Compound, Space group, System, Theory, Remark, Result
pyridine on clean Mo(110), -, "intact molecule, surface coverage 0.89 nm^-2", rev-vdW-DF2, -, shortest bond from adsorbate N to surface Mo 2.09 Å
monoclinic HfO2, P21/c, "N_O-Y_Hf pair, charge +4, at a 3-fold site of O, C1 symmetry, local vibrational mode: the 2nd highest of 3, mainly a stretch of O-N", DFT-r2SCAN, -, share of the mode's kinetic energy (on the defect's N) 0.62; share of the mode's kinetic energy (on an O 1.28 Å from the defect's N) 0.35
single N-for-O substitution in an amorphous oxide with cation composition In:Ga:Zn = 4:1:1, -, -, DFT-r2SCAN, "a learned potential made the glass; not checked against measurements, and a related check on crystals missed; the sites that gave a value needn't be typical", "standard deviation over sites of the reaction energy of filling the O vacancy (from ½N2, charge +2 when empty and -1 when filled, Fermi level at the conduction band minimum) 0.62 eV"
adlayer of dmap on Ni(111), -, "1.32 nm² cell, dmap: 1-dimethylamino-2-propoxide", rev-vdW-DF2, -, work function (0.8 per nm²) 4.13 eV; mean Bader charge per adsorbate (0.8 per nm²) -0.43 e; work function (1.5 per nm²) 3.39 eV; mean Bader charge per adsorbate (1.5 per nm²) -0.49 e; work function (2.3 per nm²) 2.90 eV; mean Bader charge per adsorbate (2.3 per nm²) -0.53 e
SiC, P63mc, "cleavage on the (0001) plane, 4H polytype, cut between atomic planes 1.89 Å apart, with Si outermost on one side and C on the other", r2SCAN+rVV10 on r2SCAN geometries, not checked against measurements, "peak traction (in rigid separation, estimated at r2SCAN's peak opening) 58.2 GPa"
amorphous In-Ga-Zn oxide (In:Ga:Zn = 3:1:1), -, "In atom (neighbours O at 2.03, 2.16, 2.16, 2.16 and 2.20 Å; nearest metal In at 2.98 Å; 2.66 Å from the defect) at an O vacancy (charge +1; the missing O was bonded to 3 In; nearest metals In at 1.9 Å, In at 2.1 Å, In at 2.7 Å, Zn at 3.2 Å and In at 3.6 Å)", LAK on r2SCAN geometries, not checked against measurements; a learned potential made the glass; the isotropic part lacks core polarization; this form is never the stable one in HSE06, isotropic ¹¹⁵In hyperfine coupling -21.7 MHz; principal ¹¹⁵In hyperfine value (smallest in size) -20.7 MHz; principal ¹¹⁵In hyperfine value (middle in size) -21.7 MHz; principal ¹¹⁵In hyperfine value (largest in size) -22.6 MHz
zincblende GeSi, F-43m, Hf_Si center, r2SCAN with HSE06 band edges, a charge may not be stable, highest stable charge 1 e; lowest stable charge 0.00 e
the gas-phase reaction GeCl3(NEt2) → GeCl2(NEt2) + Cl, -, -, a collision-limit estimate on ωB97M(2)//PBE0-D3(BJ), not checked against measurements, log10 of an upper bound on the high-pressure rate constant in s⁻¹ (200 °C) -23.8; log10 of an upper bound on the high-pressure rate constant in s⁻¹ (300 °C) -16.6; log10 of an upper bound on the high-pressure rate constant in s⁻¹ (400 °C) -11.6
HCHO* on Si-terminated CoSi2(111), -, -, rev-vdW-DF2, -, shortest bond from adsorbate C to surface Si 1.99 Å; shortest bond from adsorbate O to surface Si 1.76 Å; shortest bond from adsorbate O to surface Co 2.05 Å; C-H bond length within the adsorbate 1.10 Å; C-O bond length within the adsorbate 1.47 Å
cubic In2O3, -, "Va_In center, q = +2, S = 3/2, 6-fold coordinated In site with a mean O–In distance of 2.19 Å, approximate C2 symmetry", DD-PBE0 on HSE06 geometries, "a lower, rearranged state exists; the state is in doubt; the ground state is unsure", net spin on all the In atoms -0.04 electrons; net spin on all the O atoms 3.04 electrons
Ga DB backed by three N atoms near the interface of SiO2 with the polar faces of Al0.25Ga0.75N, -, "0.6 Å into the Al0.25Ga0.75N from interface 1, the metal face, (0001), of Al0.25Ga0.75N against SiO2, total charge 0, reaction: Ga• + HCl → Ga-Cl + H", RPBE, "one path at one site in one model; the released atom ends up bonded, not free; an end point may not be fully relaxed; may include a change elsewhere in the stack; more than one step, with one saddle converged; not checked against measurements", energy of the transition state relative to the neutral dangling bond alone and HCl in the gas 1.87 eV
bare TiN(100), -, "bis(ethylcyclopentadienyl)ruthenium adsorbed on a full inhibitor layer of bis(dimethylamino)dimethylsilane (bound by SiMe2(NMe2)2 → SiC4H12N* + C2H6N*; 1.1 per nm²), 1.78 nm² cell", transition-state theory on optB88-vdW//r2SCAN+rVV10, not checked against measurements; with estimated vibrations, Arrhenius activation energy of molecular desorption (250 °C) 0.80 eV; log10 of the rate constant of molecular desorption in s⁻¹ (150 °C) 8.7; log10 of the rate constant of molecular desorption in s⁻¹ (250 °C) 10.5; log10 of the rate constant of molecular desorption in s⁻¹ (350 °C) 11.8
a-In–Ga–Zn–O with cation ratio In:Ga:Zn = 10:1:1, -, "In atom (bonded to 7 O at 2.07 to 2.57 Å), quenched structure 1, no defects", DFT-r2SCAN, "such values missed their lab check, which had only other elements; a learned potential made the glass", quadrupole coupling C_Q of ¹¹⁵In -360 MHz; field-gradient asymmetry η 0.40
"loss of a C atom from CCCC* to the Si-terminated TaSi2(10-12) surface, leaving CCC* + C*", -, -, harmonic transition-state theory on rev-vdW-DF2, this method missed its lab check on barriers; the surface itself rearranges; a lower minimum than the products' lies just after the saddle, "log10 of the backward rate constant in s⁻¹ (300 °C, per site at unit coverages) 2.9"
GeSi3, P-4m2, "F_i center, alloy with ordered site occupancies", DFT-r2SCAN, -, "distance from the F atom to its nearest neighbour, Si (charge +1) 1.77 Å"
gaseous Ru(CO)3(NCMe), -, name: (acetonitrile)tricarbonylruthenium, ωB97X-D3(BJ), -, largest C-Ru-N angle 173 degrees
Si dangling bond back-bonded to two N and one O near the Si2N2O/Si(001) interface, -, "3.4 Å into the amorphous Si2N2O from interface 2, total charge 0, reaction: Si• + NH3 → Si-NH2 + H", DFT-HSE06, "one path at one site in one model; the bonds that change differ from those named; the released atom ends up bonded, not free; an end point may not be fully relaxed; not checked against measurements", energy of the transition state relative to the neutral dangling bond alone and NH3 in the gas 1.87 eV
Al3Sc, Pm-3m, "V_Sc at the coherent (111) twin interface, mirror-type twin boundary", RPBE on rescaled r2SCAN geometries (VASP), not checked against measurements; the reference site may not be converged, "segregation energy (on the site nearest the fault plane, negative if bound) -0.083 eV; segregation energy (on the lowest site near the fault, negative if bound) -0.122 eV"
ion-pair production in the gas phase (e + SeF4 → SeF3⁺ + F⁻ + e), -, -, ωB97M-V//ωB97X-D3(BJ), not checked against measurements, thermochemical threshold energy at 0 K 9.29 eV
beta-Ga2O3, C2/m, "Be_Ga-H_i pair, charge 0, at a 4-fold site of Ga, Cs symmetry, local vibrational mode: the highest of 3, mainly a stretch of O-H", DFT-r2SCAN, -, harmonic wavenumber 3670 cm-1; harmonic wavenumber (D in place of the defect's H) 2669 cm-1; harmonic wavenumber (¹⁸O in place of ¹⁶O at an O 0.97 Å from the defect's H) 3659 cm-1
Ir_3/TaC(100) (clean surface), -, not reacted with the substrate, RPBE, the same calculation in r2SCAN+rVV10 missed its lab check, energy of the heaped or upright form less the flat-lying form 0.76 eV
amorphous InGaZnO4 (cooled at 270 K/ps), -, "In atom (neighbours O at 2.04, 2.06, 2.08 and 2.14 Å; nearest metal Ga at 2.87 Å; 2.43 Å from the defect) at an O vacancy (charge +2; the missing O was bonded to 2 In and 1 Ga; nearest metals Ga at 1.9 Å, In at 2.4 Å, In at 2.6 Å, Ga at 3.5 Å and Ga at 3.5 Å)", LAK ΔSCF on r2SCAN geometries, "not checked against measurements; a learned potential made the glass; without the cell's charged background, about 0.2 eV higher per unit of positive charge", core-level In 3d binding-energy shift (relative to its element's mean in the defect-free film) 0.35 eV
gaseous IrF2(OH), -, name: difluoro(hydroxo)iridium, ωB97X-D3(BJ), -, Hirshfeld charge on the Ir atom 0.50 e; Hirshfeld charge on each F atom -0.22 e; Hirshfeld charge on the hydroxo ligand -0.06 e; Hirshfeld spin population on the Ir atom 1.48; Hirshfeld spin population on each F atom 0.18; Hirshfeld spin population on the hydroxo ligand 0.15
Si, Fd-3m, "glide on (111) with slip vector 1/2[1-10], shuffle set, 2% biaxial compressive strain in the slip plane", DFT-r2SCAN, not checked against measurements, unstable stacking fault energy (also relaxed sideways) 1670 mJ/m²; fraction of the slip at the energy's maximum (also relaxed sideways) 0.5
Ni at the Σ7 (21-30)[0001] symmetric tilt grain boundary in hcp Ru, -, 1.64 solute atoms per nm², DFT-r2SCAN, this method missed its lab check, segregation energy from its most stable site in bulk Ru (negative if bound) (most stable site) -0.55 eV
α-cristobalite SiO2(101) with 4.9 Si-CH3 per nm², -, "band of the antisymmetric C-H stretch of CH3 bonded to Si (16 modes per cell), cell area 1.6 nm²", r2SCAN+rVV10, such values missed their lab check in r2SCAN+rVV10, harmonic wavenumber (intensity-weighted mean) 3115 cm-1; anharmonic wavenumber (Morse estimate) 2989 cm-1; harmonic wavenumber with D in place of H 2303 cm-1
gaseous H2SO4, -, name: sulfuric acid, binary-encounter-Bethe (BEB) theory on Hartree-Fock orbitals with an ωB97M-V threshold, not checked against measurements, electron energy at the peak of the ionization cross section 104 eV
c-BN, -, "Ta_B center, defect conc. 1E20/cm³, zero charge, 2 unpaired e⁻", r2SCAN + T-matrix and Boltzmann transport, this method missed its lab check; leaves out scattering by the defect's spin or reorientation, reduction of the lattice thermal conductivity at 300 K 68 %; added thermal resistivity at 300 K 2.6 m K/kW
a-Si3N4 with 4.3 NH2/nm² and 4.3 NH/nm², -, "reaction Co(CO)3(NO) → Co(CO)2(NO)* + CO, 1.16 nm² supercell, gas pressure 10 Pa", transition-state theory on optB88-vdW//r2SCAN+rVV10, r2SCAN+rVV10 missed its lab check on sticking probabilities; its edge-sharing tetrahedra may be unusually reactive; one patch of a glass that a learned potential made; the slab has a lower form, log10 of the reverse rate constant in s⁻¹ (250 °C) 7.2; log10 of the reaction probability per collision (250 °C) -8.6
gaseous MoF3Cl3, -, name: trichlorotrifluoromolybdenum, CCSD(T)//ωB97X-D3(BJ), not checked against measurements; a large triples correction, vertical electron affinity 4.43 eV; adiabatic electron affinity 4.77 eV; anion vertical detachment energy 4.90 eV
a-In–Ga–Zn–O with cation ratio In:Ga:Zn = 4:2:3, -, "O atom (bonded to 2 In and 1 Ga; 2.85 Å from the defect) at an O vacancy (charge 0; the missing O was bonded to 3 In and 1 Zn; nearest metals In at 1.8 Å, Zn at 1.8 Å, In at 2.5 Å, In at 3.1 Å and Zn at 3.6 Å)", DFT-r2SCAN, such values missed their lab check; a learned potential made the glass, quadrupole coupling C_Q of ¹⁷O 4.31 MHz; field-gradient asymmetry η 0.18
dissociative ionization of gas-phase WCl3Br by electron impact to give WCl3⁺ + Br + 2e⁻, -, -, ωB97M-V//ωB97X-D3(BJ), not checked against measurements; a ground state's spin is unsure, thermochemical threshold energy at 0 K 11.41 eV